Computed values

formula & case & functional & remark & result \\
\hline
rutile GeO2 (P42/mnm) with Mo at 6.25% of the Ge positions and a dopant density of 2.2 × 10²¹ /cm³ & periodic array of neutral dopants, at the undoped r2SCAN lattice & r2SCAN & not checked against measurements & mean Δa/a_0 (free cell) 0.517 %; lattice strain Δc/c₀ at zero stress 0.784 %; fractional change in lattice spacing normal to c if the supercell were relaxed 0.384 %; relative change in lattice parameter per unit dopant concentration 2.31 Å3; theoretical change in E_g due only to the lattice strain from the dopants -0.233 eV \\
six-coordinate site of α-AlF3(01-12) & ligand transfer F* + AlCl(CH3)2 → CH3* + AlFCl(CH3), which hands CH3 to a top Al atom (originally bonded to 6 F; already with 2 CH3 in place of as many F), 1.92 nm² cell & HSE06-D3(BJ)//r2SCAN+rVV10 & not checked against measurements; other bonds change too & E_rxn, isolated reactants to isolated products 0.72 eV; final-state energy before desorption, relative to the separated reactants -1.55 eV; product desorption energy 2.27 eV \\